Formula  Space group  Method  Remark  Highest zone-center phonon frequency [cm⁻¹]
Au$_3$Co$_3$Mn$_2$  Pmmm  MACE-MPA-0 (machine-learned potential)  without LO-TO splitting  222
CoFe$_8$Pt$_3$  P2/m  PET-OMat-S (machine-learned potential)  without LO-TO splitting  263
H$_7$Rb$_3$Si  P4/mbm  PET-MAD-S 1.6 (machine-learned potential)  without LO-TO splitting  1817
AsCaCd$_2$Sb  P3m1  DFT-r2SCAN  without LO-TO splitting  176
Sr2HfNbO6  P4/mmm  MACE-MPA-0 (machine-learned potential)  without LO-TO splitting  689
Au$_3$PS$_4$  I$\bar{4}$2m  DFT-PBEsol  without LO-TO splitting  420
AlCu$_2$Mo  P4/mmm  DFT-PBEsol  without LO-TO splitting  308
Li$_7$N$_{24}$Nb$_{12}$  P$\bar{1}$  DFT-r2SCAN  without LO-TO splitting  801
C$_6$H$_5$IN$_2$  P$\bar{1}$  rVV10  without LO-TO splitting  3140
Al$_4$RuTi$_3$  P4/mmm  DFT-PBEsol  without LO-TO splitting  362
LiHg2AlSe4  I-4  DFT-r2SCAN  without LO-TO splitting  364
ordered Zr$_3$Ge$_{0.5}$Si$_{0.5}$  P$\bar{6}$m2  PET-OMAD-S (machine-learned potential)  without LO-TO splitting  287